DFT results

Ba2ScInS5 in Cmc21, at 600 K by r2SCAN+rVV10 => phonon frequency at which cumulative κ_lat reaches 50% of the total 39 cm⁻¹, phonon frequency at which cumulative κ_lat reaches 90% of the total 114 cm⁻¹
GdScBr6 in C2, at 300 kelvin by r2SCAN+rVV10 => phonon frequency at which cumulative κ_lat reaches 50% of the total 22 cm⁻¹, phonon frequency at which cumulative κ_lat reaches 90% of the total 72 cm⁻¹
Y2GeTe4 in C2/m, at 300 kelvin by r2SCAN+rVV10 => phonon frequency at which cumulative κ_lat reaches 50% of the total 29 cm⁻¹, phonon frequency at which cumulative κ_lat reaches 90% of the total 109 cm⁻¹
Cu2MgO4 in I4_1/a, at 600 kelvin by DFT (r2SCAN) => phonon frequency at which cumulative κ_lat reaches 50% of the total 79 cm⁻¹, phonon frequency at which cumulative κ_lat reaches 90% of the total 335 cm⁻¹
Ba3LaInS6 in R-3c, at 600 kelvin by r2SCAN+rVV10 => phonon frequency at which cumulative κ_lat reaches 50% of the total 35 cm⁻¹, phonon frequency at which cumulative κ_lat reaches 90% of the total 124 cm⁻¹
LaPN2 in C2/c, at 300 kelvin by DFT (r2SCAN) => phonon frequency at which cumulative κ_lat reaches 50% of the total 55 cm⁻¹, phonon frequency at which cumulative κ_lat reaches 90% of the total 145 cm⁻¹
Gd3InO6 in Cmc2_1, at 300 kelvin by DFT (r2SCAN) => phonon frequency at which cumulative κ_lat reaches 50% of the total 46 cm⁻¹, phonon frequency at which cumulative κ_lat reaches 90% of the total 142 cm⁻¹
BaSn2S5 in Pccn, at 300 kelvin by r2SCAN+rVV10 => phonon frequency at which cumulative κ_lat reaches 50% of the total 36 cm⁻¹, phonon frequency at which cumulative κ_lat reaches 90% of the total 129 cm⁻¹
La3Bi5O12 in I-43m, at 600 kelvin by DFT (r2SCAN) => phonon frequency at which cumulative κ_lat reaches 50% of the total 26 cm⁻¹, phonon frequency at which cumulative κ_lat reaches 90% of the total 77 cm⁻¹
HfFeRhAl in F-43m, at 300 kelvin by DFT (r2SCAN) => phonon frequency at which cumulative κ_lat reaches 50% of the total 67 cm⁻¹, phonon frequency at which cumulative κ_lat reaches 90% of the total 137 cm⁻¹
MoPt2-type VPt2, at 600 kelvin by DFT (r2SCAN) => phonon frequency at which cumulative κ_lat reaches 50% of the total 77 cm⁻¹, phonon frequency at which cumulative κ_lat reaches 90% of the total 166 cm⁻¹
BaAgCrSe3 in P2_1/m, at 300 kelvin by DFT (r2SCAN) => phonon frequency at which cumulative κ_lat reaches 50% of the total 27 cm⁻¹, phonon frequency at which cumulative κ_lat reaches 90% of the total 109 cm⁻¹
Mg2ZnMnO4 in I-42m, at 600 K by r2SCAN+U => phonon frequency at which cumulative κ_lat reaches 50% of the total 92 cm⁻¹, phonon frequency at which cumulative κ_lat reaches 90% of the total 236 cm⁻¹
Lu3AlO6 in Cmc2_1, at 300 kelvin by DFT (r2SCAN) => phonon frequency at which cumulative κ_lat reaches 50% of the total 56 cm⁻¹, phonon frequency at which cumulative κ_lat reaches 90% of the total 180 cm⁻¹
InB4O7 in Pmn2_1, at 600 kelvin by DFT (r2SCAN) => phonon frequency at which cumulative κ_lat reaches 50% of the total 272 cm⁻¹, phonon frequency at which cumulative κ_lat reaches 90% of the total 654 cm⁻¹
ordered Cd0.25Zn0.75Se in Amm2, at 300 kelvin by r2SCAN+rVV10 => phonon frequency at which cumulative κ_lat reaches 50% of the total 37 cm⁻¹, phonon frequency at which cumulative κ_lat reaches 90% of the total 94 cm⁻¹
Nd3CuGeS7 in P6_3, at 600 kelvin by DFT (r2SCAN) => phonon frequency at which cumulative κ_lat reaches 50% of the total 39 cm⁻¹, phonon frequency at which cumulative κ_lat reaches 90% of the total 75 cm⁻¹
AgMg2AlSe4 in I-42m, at 300 kelvin by r2SCAN+rVV10 => phonon frequency at which cumulative κ_lat reaches 50% of the total 23 cm⁻¹, phonon frequency at which cumulative κ_lat reaches 90% of the total 100 cm⁻¹
CdAl4P4Se in R3m, at 600 kelvin by DFT (r2SCAN) => phonon frequency at which cumulative κ_lat reaches 50% of the total 116 cm⁻¹, phonon frequency at which cumulative κ_lat reaches 90% of the total 251 cm⁻¹
CuAl2-type FeSn2, at 600 kelvin by DFT (r2SCAN) => phonon frequency at which cumulative κ_lat reaches 50% of the total 51 cm⁻¹, phonon frequency at which cumulative κ_lat reaches 90% of the total 137 cm⁻¹
Zr9S2 in I4_1/amd, at 600 kelvin by DFT (r2SCAN) => phonon frequency at which cumulative κ_lat reaches 50% of the total 47 cm⁻¹, phonon frequency at which cumulative κ_lat reaches 90% of the total 115 cm⁻¹
Hf2N2S in P-3m1, at 600 kelvin by DFT (r2SCAN) => phonon frequency at which cumulative κ_lat reaches 50% of the total 85 cm⁻¹, phonon frequency at which cumulative κ_lat reaches 90% of the total 217 cm⁻¹
BaHfGe2O7 in C2, at 300 kelvin by DFT (r2SCAN) => phonon frequency at which cumulative κ_lat reaches 50% of the total 57 cm⁻¹, phonon frequency at which cumulative κ_lat reaches 90% of the total 175 cm⁻¹
CaIn2As2 in R-3m, at 300 kelvin by r2SCAN+rVV10 => phonon frequency at which cumulative κ_lat reaches 50% of the total 46 cm⁻¹, phonon frequency at which cumulative κ_lat reaches 90% of the total 116 cm⁻¹